{"formula": "manganese aluminum oxide", "sg": "P4₁22, No. 91", "xc": "r²SCAN+U", "thermal-conductivity-weighted median phonon mean free path Λ_50 at 300 K (Boltzmann transport, r2SCAN with Hubbard U) [nm]": 176.4, "relative weight of four-phonon processes in the scattering of heat-conducting phonons at 300 K (r2SCAN+U Boltzmann transport) [%]": 3.0}
{"formula": "CaNi₂O₁₈P₄V₂", "sg": "Pmc2₁, No. 26", "xc": "r²SCAN+U", "thermal-conductivity-weighted median phonon mean free path Λ_50 at 300 K (Boltzmann transport, r2SCAN with Hubbard U) [nm]": 14.1, "relative weight of four-phonon processes in the scattering of heat-conducting phonons at 300 K (r2SCAN+U Boltzmann transport) [%]": 13.8}